Calculated properties

[transition-state theory on optB88-vdW//r²SCAN+rVV10] bare Mo(110), reaction MoOCl4 → MoOCl3* + Cl* at a full inhibitor layer of acetic acid (bound by AcOH → C2H3O* + O* + ½ H2; 3.9 per nm²), less one molecule per cell,, 1.54 nm² cell, gas at 10 Pa (remark: not checked against measurements; from a constrained structure, not a true saddle; the product can fall back, so it assumes a further step that takes 1 s; with estimated vibrations): base-10 logarithm of the per-site net rate in s⁻¹ at 250 °C, assuming no competing reactions = 3.7, base-10 logarithm of the per-site net rate in s⁻¹ at 400 °C, assuming no competing reactions = 3.0, base-10 logarithm of the per-site net rate in s⁻¹ at 550 °C, assuming no competing reactions = 2.4
[DLPNO-CCSD(T)/CBS//B3LYP-D4 plus ωB97M-V/SMD solvation] the aqueous cleavage of the Si-Si bond of SiH(OH)-SiH2 in the ring SiH(OH)(SiH2)3 (a cluster model of amorphous silicon) by HF2⁻, 3 further explicit waters, etchant at 1 mol/L, associative path (remark: this method missed its lab check): Gibbs free energy barrier at 25 °C (largest rise from the reactants or any preceding minimum) = 50.8 kJ mol⁻¹, log10 of the Eyring rate constant per bond (s⁻¹) at 25 °C and 1 M etchant = 3.9
[BEEF-vdW + harmonic transition-state theory on rescaled rev-vdW-DF2 geometries and vibrations] outward H diffusion at W(110), hydrogen at 1.8 atoms/nm², resurfacing from the most favorable site at most 2.15 Å deep to the most favorable surface site, quantum tunneling not included: log₁₀(k/s⁻¹) at 200 °C = 12.9, log₁₀(k/s⁻¹) at 300 °C = 13.0, log₁₀(k/s⁻¹) at 400 °C = 13.0
[r2SCAN] low-density a-InGaZnO4 (ρ = 5.24 g/cm³), O atom (bonded to 1 In, 1 Ga and 1 Zn; 3.47 Å from the defect) at an O vacancy holding one H (charge -1; as H on metal; the missing O was bonded to 2 Ga and 2 Zn; nearest metals Ga at 1.8 Å, Zn at 2.5 Å, Ga at 2.9 Å, In at 3.3 Å and Zn at 3.5 Å) (remark: not checked against measurements; a learned potential made the glass; it may ionize in a larger cell; metals trap two of the electrons, and in HSE06 such forms are almost never as stable as charge +1; includes a lasting rearrangement of the glass; without the cell's charged background, about 0.2 eV higher per unit of positive charge; with the core hole its sign may differ): initial-state contribution to the O 1s binding energy shift from the average over O atoms in the defect-free film = -0.38 eV, ΔE_B(O 1s, initial state) with respect to the same site in the defect-free cell = -0.04 eV
[r²SCAN-D4//ωB97X-D3(BJ)] gas-phase ion-pair dissociation e⁻ + InCl3(CO) → InCl2(CO)⁺ + Cl⁻ + e⁻ (remark: not checked against measurements): 0 K thermochemical threshold energy = 7.90 eV
[r²SCAN + T-matrix and Boltzmann transport] C (Fd-3m), W on C's site, charge +1, 1 unpaired electron, no free-carrier scattering, 1e20 defects/cm³, 300 K, relaxation-time approximation (remark: this method missed its lab check on dopants that give free carriers; leaves out scattering by the defect's spin or reorientation; rough, as its electronic state depends on the k-points; the force constants are rough): frequency below which phonons contribute 50% of κ_L = 14 THz, Λ_ph at 50% cumulative κ_ph = 78 nm
[PBEsol] hcp Co (P63/mmc), Cu on Co's site next to a vacancy of Co, in the lowest form on its migration path (remark: a rival form or path lies close; the same calculation in RPBE missed its lab check): minimum principal component of the elastic dipole tensor (positive = expansive) = -4.3 eV, intermediate eigenvalue of the elastic dipole tensor (positive for lattice expansion) = -3.7 eV, largest principal value of the elastic dipole tensor (positive for lattice expansion) = -3.2 eV
[ωB97M-V//ωB97X-D3(BJ)] the gas-phase protolysis GaF3 + HI → GaF2I + HF: ΔH of reaction at 298 K = -48.2 kJ mol⁻¹, reaction free energy ΔG at 100 °C and 1 bar = -50.4 kJ mol⁻¹, reaction free energy ΔG at 200 °C and 1 bar = -51.0 kJ mol⁻¹, reaction free energy ΔG at 300 °C and 1 bar = -51.5 kJ mol⁻¹, reaction free energy ΔG at 400 °C and 1 bar = -52.0 kJ mol⁻¹